DFT (PBEsol) gives the (10-10) surface of W2Mo in P-3m1 (3.9 Å film) a surface energy σ of 3.65 J/m^2.

GFN1-xTB (tight binding) gives Mo$_{3}$Se$_{5}$S in Cm, no. 8 (remark: doubtful: it relaxed to a cell whose proportions differ from the given one's by over 8%) a V/N of 19.7 Å3/atom.